Computed values

Formula  Symmetry  Case  Method  Remark  Result
BeGeAs2  I-42d  start: r²SCAN  GW (G0W0 from r²SCAN)  -  calculated E$_{gap}$ 1.53 eV
CoTaO4  C2/m  no spin  r²SCAN+rVV10  -  enthalpy of formation -2.33 eV atom⁻¹
HfNbGaC  P-3m1  face: (0 0 1)  r²SCAN  -  (001) surface energy (lowest-energy termination) 1.85 J m⁻²; work function of the most stable (001) termination 4.33 eV
olivine-type SnMg$_{2}$Se$_{4}$  -  -  HSE  -  calculated E$_{g}$^dir 2.36 eV; calculated band gap with SOC 2.22 eV
In$_{2}$Co$_{3}$  R$\bar{3}$m  -  r²SCAN  the magnetic order is undecided  max. atomic moment 1.67 μB; J$_{s}$ 0.69 T; absolute spin polarisation at the Fermi level 58 %; energy of the lowest non-ferromagnetic order relative to the ferromagnetic state 3 meV per magnetic atom
Be$_{2}$SrN$_{2}$  I4/mcm  -  r²SCAN+rVV10  -  ρ$_{calc}$ 3.78 g/cm³; energy above the convex hull of competing phases -122 meV/atom; cohesive energy of the solid 5.12 eV atom⁻¹
NiSrF$_{4}$  Cmc2$_{1}$  -  r²SCAN  -  bulk modulus B 77 GPa
RbC$_{2}$O$_{2}$  C2/m  -  r²SCAN  -  ρ$_{calc}$ 2.87 g/cm³; energy above the convex hull of competing phases 247 meV/atom; cohesive energy of the solid 5.43 eV atom⁻¹
NbBrCl$_{4}$  P$\bar{1}$  -  r²SCAN+rVV10  -  ρ$_{calc}$ 3.23 g/cm³; energy above the convex hull of competing phases 5 meV/atom; cohesive energy of the solid 3.68 eV atom⁻¹
NiCa$_{16}$Si$_{7}$O$_{32}$  Cm  -  r²SCAN  -  ρ$_{calc}$ 3.03 g/cm³; cohesive energy of the solid 6.06 eV atom⁻¹
Cu2Mg28GaAlO32  Cmmm  -  r²SCANh  -  magnetic moment 0.00 Bohr magnetons per atom
Mn5Al2Si  I4/mmm  -  r²SCAN  -  ρ$_{calc}$ 5.74 g/cm³; energy above the convex hull of competing phases 32 meV/atom; cohesive energy of the solid 3.77 eV atom⁻¹; DOS(E$_{F}$) 0.51 per eV per atom
AlIn$_{2}$N$_{3}$  Cmc2$_{1}$  -  r²SCANh  -  enthalpy of formation -0.61 eV atom⁻¹
TlSbSeS (010) surface  P$\bar{1}$  -  the study of adsorption in HSE06 (starting from r²SCAN+rVV10's structures)  at this coverage  hybrid-DFT (HSE06) adsorption energy for *H 1.17 eV
Na$_{2}$TeO$_{4}$ (disodium tellurate)  Pbcn  -  HSE  -  calculated E$_{g}$^dir 4.00 eV; calculated band gap with SOC 4.01 eV
SnThGe  Cmcm  -  r²SCAN+rVV10  -  magnetic moment 0.00 Bohr magnetons per atom
SnCdNa$_{2}$S$_{4}$  I$\bar{4}$2m  -  r²SCAN+rVV10  -  magnetic moment 0.00 Bohr magnetons per atom
CaHoGaO4  Pnma  -  HSE  4f levels left out  calculated E$_{g}$^dir 5.31 eV
In$_{2}$TeSe  P$\bar{3}$m1  -  HSE  -  calculated E$_{g}$^dir 0.92 eV
Hf$_{2}$O  Pnnm  -  r²SCAN  -  ρ$_{calc}$ 13.55 g/cm³; energy above the convex hull of competing phases 51 meV/atom; cohesive energy of the solid 7.07 eV atom⁻¹; DOS(E$_{F}$) 0.25 per eV per atom
MgLaCa  P4/nmm  -  r²SCAN+rVV10  -  G-modulus 17 GPa; Young's modulus E 42 GPa
Mn2Co3Al  P-3m1  (10-12) surface  r²SCAN  -  surface energy per unit area 2.33 J m⁻²
PrIrAl4Si2  P4/mmm  (102) surface  RPBE  -  carbon adsorption energy calculated with the RPBE functional 3.175 eV; CH$_{3}$ adsorption energy using the revised PBE functional of Hammer, Hansen and Nørskov 0.24 eV; difference in adsorption energy (C minus CH$_{3}$) calculated with the RPBE functional 2.93 eV
CrFeY$_{2}$O$_{6}$  P2$_{1}$/c  -  HSE  -  calculated E$_{gap}$ 3.47 eV